{"compound": "pristine (001) facet of monoclinic-phase HfO2", "system": "ordered monolayer of the carboxylic acid C7H6O2 (R-COOH → RCOO* + H*, R = phenyl, H* on a surface anion)", "method": "r2SCAN+rVV10 on rev-vdW-DF2 geometries", "remark": "not checked against measurements; a small difference, which magnifies errors; at one density or more, includes a rearrangement of the surface", "ΔE_rxn per additional molecule for a coverage change from 2.53 to 3.79 nm⁻² (exothermic if negative) [eV]": -2.5}
{"compound": "clean W(110)", "system": "ordered monolayer of the carboxylic acid C3H6O2 (R-COOH → RCOO* + ½ H2, R = ethyl)", "method": "rev-vdW-DF2", "remark": "not checked against measurements; a small difference, which magnifies errors; at one density or more, a carboxylate has bent over, and binds through its carbon too", "ΔE_rxn per additional molecule for a coverage change from 3.54 to 4.04 nm⁻² (exothermic if negative) [eV]": -2.5}
{"compound": "clean (0001) facet of α-phase Al2O3", "system": "ordered monolayer of the phosphonic acid C11H25O3P (R-PO(OH)2 → RPO3H* + H*, R = undecyl, H* on a surface anion)", "method": "BEEF-vdW on rev-vdW-DF2 geometries", "remark": "not checked against measurements; a small difference, which magnifies errors; at one density or more, protons moved, so the layer isn't quite the equation's product; at one density or more, includes a rearrangement of the surface", "ΔE_rxn per additional molecule for a coverage change from 2.56 to 3.41 nm⁻² (exothermic if negative) [eV]": -2.1, "ΔE_rxn per additional molecule for a coverage change from 3.41 to 5.11 nm⁻² (exothermic if negative) [eV]": -2.1}
{"compound": "amorphous SiO2 surface with an OH density of 4.1 nm⁻²", "system": "inhibitor layer of hexafluoroacetylacetone (enol) (bound by Hhfac + OH* → C5HO2F6* + H2O), surface cell area 1.45 nm²", "method": "HSE06-D3(BJ)//r2SCAN+rVV10", "remark": "r2SCAN+rVV10 missed its lab check on layers' densities and losses; one patch of a glass that a learned potential made; the full layer is unfavourable at 200 °C and 100 Pa; the slab has a lower form; this layer may not form", "mean reaction energy of the molecules added between 2.1 and 2.8 per nm² [eV]": 0.61, "mean reaction energy of the molecules added between 2.8 and 3.4 per nm² [eV]": 1.33}
{"compound": "clean Cu(111)", "system": "inhibitor layer of HCOOH (bound by HCOOH → CHO2* + ½ H2), surface cell area 1.48 nm²", "method": "rev-vdW-DF2//r2SCAN+rVV10", "remark": "r2SCAN+rVV10 missed its lab check on layers' densities and losses", "mean reaction energy of the molecules added between 0 and 0.7 per nm² [eV]": -0.52, "mean reaction energy of the molecules added between 0.7 and 1.3 per nm² [eV]": -0.56, "mean reaction energy of the molecules added between 1.3 and 2 per nm² [eV]": -0.61, "mean reaction energy of the molecules added between 2 and 2.7 per nm² [eV]": -0.55, "mean reaction energy of the molecules added between 2.7 and 4 per nm² [eV]": -0.54, "mean reaction energy of the molecules added between 4 and 4.7 per nm² [eV]": -0.56}
{"compound": "clean Mo(110)", "system": "ordered monolayer of the carboxylic acid C12H24O3 (R-COOH → RCOO* + ½ H2, R = 11-hydroxyundecyl)", "method": "BEEF-vdW on rev-vdW-DF2 geometries", "remark": "not checked against measurements; a small difference, which magnifies errors; at one density or more, a carboxylate has bent over, and binds through its carbon too", "ΔE_rxn per additional molecule for a coverage change from 3.58 to 4.09 nm⁻² (exothermic if negative) [eV]": -1.3, "ΔE_rxn per additional molecule for a coverage change from 4.09 to 4.77 nm⁻² (exothermic if negative) [eV]": -2.2}
{"compound": "clean Ru(0001)", "system": "inhibitor layer of ethanol (bound by EtOH → C2H5O* + ½ H2), surface cell area 1.57 nm²", "method": "rev-vdW-DF2//r2SCAN+rVV10", "remark": "r2SCAN+rVV10 missed its lab check on layers' densities and losses", "mean reaction energy of the molecules added between 4.4 and 5.1 per nm² [eV]": -0.30, "mean reaction energy of the molecules added between 5.1 and 5.7 per nm² [eV]": -0.33, "mean reaction energy of the molecules added between 5.7 and 6.3 per nm² [eV]": -0.11}
{"compound": "pristine (001) facet of monoclinic-phase WO3", "system": "ordered monolayer of the sulfonic acid C10H5F17O3S (R-SO3H → RSO3* + H*, R = 1H,1H,2H,2H-perfluorodecyl, H* on a surface anion)", "method": "BEEF-vdW on rev-vdW-DF2 geometries", "remark": "not checked against measurements; a small difference, which magnifies errors; at one density or more, protons moved, so the layer isn't quite the equation's product", "ΔE_rxn per additional molecule for a coverage change from 1.84 to 3.69 nm⁻² (exothermic if negative) [eV]": -1.9}
{"compound": "Cu2O(100) with 5.6 bridging OH/nm² (model of native copper oxide)", "system": "inhibitor layer of acetic acid (bound by AcOH + OH* → C2H3O2* + H2O), surface cell area 1.43 nm²", "method": "rev-vdW-DF2//r2SCAN+rVV10", "remark": "r2SCAN+rVV10 missed its lab check on layers' densities and losses", "mean reaction energy of the molecules added between 4.2 and 4.9 per nm² [eV]": -0.14, "mean reaction energy of the molecules added between 4.9 and 5.6 per nm² [eV]": -0.05}
{"compound": "clean Au(111)", "system": "ordered monolayer of the thiol C11H25NS (R-SH → RS* + ½ H2, R = 11-aminoundecyl)", "method": "BEEF-vdW on rev-vdW-DF2 geometries", "remark": "not checked against measurements; without the metal adatoms that real thiolates bind; without the herringbone reconstruction; a small difference, which magnifies errors", "ΔE_rxn per additional molecule for a coverage change from 3.92 to 4.58 nm⁻² (exothermic if negative) [eV]": -1.1, "ΔE_rxn per additional molecule for a coverage change from 4.58 to 5.49 nm⁻² (exothermic if negative) [eV]": 1.0}
{"compound": "bare (100) face of TiN", "system": "inhibitor layer of trimethylamine (bound by NMe3 → C3H8N* + ½ H2), surface cell area 1.78 nm²", "method": "RPBE//r2SCAN+rVV10", "remark": "r2SCAN+rVV10 missed its lab check on layers' densities and losses; its electronic state is in doubt; this layer may not form", "mean reaction energy of the molecules added between 0 and 0.6 per nm² [eV]": 0.84, "mean reaction energy of the molecules added between 0.6 and 1.1 per nm² [eV]": 0.82, "mean reaction energy of the molecules added between 1.1 and 1.7 per nm² [eV]": 0.84, "mean reaction energy of the molecules added between 1.7 and 2.2 per nm² [eV]": 0.84, "mean reaction energy of the molecules added between 2.2 and 2.8 per nm² [eV]": 1.15, "mean reaction energy of the molecules added between 2.8 and 3.4 per nm² [eV]": 2.15}
{"compound": "a-Si3N4 with 4.3 NH2/nm² and 4.3 NH/nm²", "system": "inhibitor layer of acetic acid (bound by AcOH + NH2* → C2H3O2* + NH3), surface cell area 1.16 nm²", "method": "r2SCAN+rVV10", "remark": "this method missed its lab check on layers' densities and losses; one patch of a glass that a learned potential made; the slab has a lower form", "mean reaction energy of the molecules added between 0 and 0.9 per nm² [eV]": -0.74, "mean reaction energy of the molecules added between 0.9 and 1.7 per nm² [eV]": -0.61, "mean reaction energy of the molecules added between 1.7 and 2.6 per nm² [eV]": -0.51, "mean reaction energy of the molecules added between 2.6 and 3.4 per nm² [eV]": -0.48, "mean reaction energy of the molecules added between 3.4 and 4.3 per nm² [eV]": -0.44}